crystal & case & theory & remark & ⁷¹Ga quadrupolar coupling constant C_Q [MHz] \\
\hline
amorphous InGaZnO$_4$ with a low mass density of 5.53 g cm⁻³ & Ga atom (bonded to 4 O; 3.29 Å from the defect) at an O vacancy (charge 0; the missing O was bonded to 1 In, 1 Ga and 1 Zn; nearest metals Ga at 1.5 Å, Zn at 1.7 Å, In at 2.1 Å, Ga at 2.8 Å and Ga at 3.3 Å) & LAK on r2SCAN geometries & such values missed their lab check; a learned potential made the glass & 13.7 \\